Computed values

Within r2SCAN+rVV10, PuNCl (R-3m) is found to have an average partial charge on plutonium by Bader partitioning of 2.12 e, an average partial charge on nitrogen by Bader partitioning of -1.46 e and an average partial charge on chlorine by Bader partitioning of -0.67 e.

Within r2SCAN, La3CoGa2 (C2/c) is found to have an average partial charge on lanthanum by Bader partitioning of 1.08 e, an average partial charge on cobalt by Bader partitioning of -1.06 e and an average partial charge on gallium by Bader partitioning of -1.09 e.

Within r2SCAN, MnCe2Na3S6 (C2/m) is found to have an average partial charge on sodium by Bader partitioning of 0.86 e, an average partial charge on cerium by Bader partitioning of 1.95 e, an average partial charge on manganese by Bader partitioning of 1.30 e and an average partial charge on sulfur by Bader partitioning of -1.30 e.

V3La5O7Se6 (Pmmn) was studied in r2SCAN, where its average partial charge on lanthanum by Bader partitioning equals 2.05 e, its average partial charge on vanadium by Bader partitioning equals 1.74 e, its average partial charge on oxygen by Bader partitioning equals -1.28 e and its average partial charge on selenium by Bader partitioning equals -1.09 e.

Within r2SCAN+rVV10, Mn2Y5Te2 (Cmcm) is found to have an average partial charge on yttrium by Bader partitioning of 1.31 e, an average partial charge on manganese by Bader partitioning of -1.62 e and an average partial charge on tellurium by Bader partitioning of -1.65 e.

Ce2TlSe6 (Immm) was studied in r2SCAN+rVV10, where its average partial charge on thallium by Bader partitioning equals 0.62 e, its average partial charge on cerium by Bader partitioning equals 1.81 e and its average partial charge on selenium by Bader partitioning equals -0.71 e.

GaCeBr (P-3m1) was studied in r2SCAN+rVV10, where its average partial charge on cerium by Bader partitioning equals 1.57 e, its average partial charge on gallium by Bader partitioning equals -0.85 e and its average partial charge on bromine by Bader partitioning equals -0.72 e.

CsMnC3N3 (Fm-3m) was studied in r2SCAN, where its average partial charge on cesium by Bader partitioning equals 0.91 e, its average partial charge on manganese by Bader partitioning equals 1.46 e, its average partial charge on carbon by Bader partitioning equals 0.74 e and its average partial charge on nitrogen by Bader partitioning equals -1.53 e.

Pt2Pd6Ni (C2/m) was studied in r2SCAN, where its average partial charge on nickel by Bader partitioning equals 0.52 e, its average partial charge on palladium by Bader partitioning equals 0.00 e and its average partial charge on platinum by Bader partitioning equals -0.26 e.

Pt3Pd12Co (P4/mmm) was studied in r2SCAN, where its average partial charge on cobalt by Bader partitioning equals 0.59 e, its average partial charge on palladium by Bader partitioning equals 0.01 e and its average partial charge on platinum by Bader partitioning equals -0.23 e.

AlMoHf (Imma) was studied in r2SCAN, where its average partial charge on molybdenum by Bader partitioning equals -2.00 e and its average partial charge on aluminum by Bader partitioning equals 0.76 e.

Within r2SCAN, K2CoTe3O12 (R-3m) is found to have an average partial charge on potassium by Bader partitioning of 0.91 e, an average partial charge on cobalt by Bader partitioning of 1.76 e, an average partial charge on tellurium by Bader partitioning of 3.46 e and an average partial charge on oxygen by Bader partitioning of -1.16 e.

Ce3NiGe2 (Pnma) was studied in r2SCAN, where its average partial charge on cerium by Bader partitioning equals 1.26 e, its average partial charge on nickel by Bader partitioning equals -0.75 e and its average partial charge on germanium by Bader partitioning equals -1.52 e.

Within r2SCAN+rVV10, Pa2MgRb2Te6 (C2/m) is found to have an average partial charge on rubidium by Bader partitioning of 0.80 e, an average partial charge on magnesium by Bader partitioning of 1.65 e, an average partial charge on protactinium by Bader partitioning of 1.93 e and an average partial charge on tellurium by Bader partitioning of -1.19 e.

Within r2SCAN, Sc6SbTe2 (Pnma) is found to have an average partial charge on scandium by Bader partitioning of 0.94 e.

Within r2SCAN+rVV10, Np2LaNa3Te6 (C2/m) is found to have an average partial charge on sodium by Bader partitioning of 0.86 e, an average partial charge on lanthanum by Bader partitioning of 1.74 e, an average partial charge on neptunium by Bader partitioning of 1.68 e and an average partial charge on tellurium by Bader partitioning of -1.28 e.